Calculated properties

Ta8Rh, (110) film, about 14 Å thick, with Nb for the outermost Ta by HSE06 => work function 4.63 eV
V<sub>3</sub>CoNi<sub>2</sub>Si<sub>3</sub> (P3m1), (11-20) face, 7.4 Å thick film by PBEsol => work function 4.26 eV
AlB2-type YB<sub>2</sub>, (10-11) face, 20.5 Å thick film by LDA => work function 3.46 eV
Mn<sub>2</sub>CoAl (P4mm), (110) face, 8.0 Å thick film by HSE06 => work function 4.40 eV
Cs2Pt3Te4 (Fmmm), (110) surface, 12.1 Å film by HSEsol => work function 4.08 eV
SrAg<sub>2</sub>Al<sub>2</sub> (P4/nmm), (110) face, 6.6 Å thick film by HSE06 => work function 3.48 eV
Zr<sub>2</sub>Rh<sub>2</sub>Ag (P4/mbm), (100) face, 7.5 Å thick film by HSE06 => work function 3.64 eV
Ba<sub>5</sub>Mg<sub>4</sub>Ga, thin (110)-oriented layer, thickness ≈ 9 Å, indexed as {110} in the underlying cubic cell, Sn substituted for the outermost Ga by PBEsol => work function 2.66 eV
SrRu<sub>2</sub>Ge<sub>2</sub> (Fddd), (001) face, 9.7 Å thick film by LDA => work function 3.25 eV
YPd<sub>2</sub>Si (P6<sub>3</sub>/mmc), (10-10) face, 11.0 Å thick film by AM05 => work function 3.06 eV
IrPTe (Pmn21), (010) surface, 4.9 Å film by sX-LDA (remark: doubtful) => work function 5.08 eV
CaIn2 (P63/mmc), (11-20) surface, 9.7 Å film by PBEsol => work function 4.02 eV
UIrAl (P-62m), (10-10) surface, 11.8 Å film by r2SCAN => work function 3.05 eV
LaYAuZn (P4mm), (110) face, 5.1 Å thick film by PBEsol => work function 3.05 eV
Ca<sub>3</sub>AuIn<sub>3</sub>Ge<sub>2</sub> (P-62m), (10-10) face, 19.0 Å thick film by vdW-DF2 => work function 3.50 eV
Au4Cu4Ge (I4/mmm), (001) surface, 5.7 Å film by r2SCAN+SOC => work function 4.67 eV
In<sub>6</sub>Ga<sub>2</sub>Bi (C2/m), (100) face, 9.6 Å thick film by r2SCAN => work function 3.98 eV
BaSr<sub>2</sub>Zn, thin (110)-oriented layer, ≈8-Å-thick layer with the outermost Ba substituted by K, indices in the ordered crystal's lattice basis by r2SCAN => work function 2.47 eV
Y<sub>2</sub>RhZn<sub>6</sub> (P-3m1), (11-20) face, 5.6 Å thick film by LDA => work function 3.74 eV
ordered Zr<sub>0.5</sub>Ti<sub>0.5</sub>SeTe, As<sub>Te</sub> (site 4 of 4) in a sheet, 1/12 substitution by PBEsol => work function 5.14 eV
InSn3Se4 (P4/mmm), (110) surface, 11.8 Å film by LDA => work function 4.39 eV
LaAuCuGa2 (P4/nmm), (110) surface, 6.5 Å film by optB88-vdW => work function 3.60 eV
Ga<sub>2</sub>S<sub>2</sub>Te (R-3m), nanosheet, 2 monolayers by rVV10 => work function 5.45 eV
Pd8AgZn2 (Immm), (010) surface, 10.3 Å film by r2SCAN+SOC => work function 4.83 eV
Mg<sub>4</sub>IrCu (P4/mmm), (110) face, 9.1 Å thick film by HSE06 => work function 4.02 eV
TiAgCuAl (P4mm), (110) face, 4.0 Å thick film by TM => work function 4.29 eV
TiAuAl, thin (11-20)-oriented layer, about 9 Å thick, with gallium in place of the outermost aluminum by HSE06 => work function 4.69 eV
HfZrTi2As2 (I4mm), (100) surface, 7.5 Å film by HISS => work function 3.80 eV
1T-TaTe2 (P-3m1), sheet, 1 layer by rVV10 => work function 4.52 eV
Y<sub>2</sub>PdCuAl<sub>4</sub> (Amm2), (010) face, 8.5 Å thick film by PBEsol => work function 4.02 eV
MgIr2 (P63/mmc), (10-10) surface, 4.5 Å film by HSE06 => work function 4.26 eV
Ce<sub>2</sub>Fe<sub>2</sub>O<sub>3</sub>S<sub>2</sub> (I4/mmm), (100) face, 7.8 Å thick film by PBEsol => work function 3.43 eV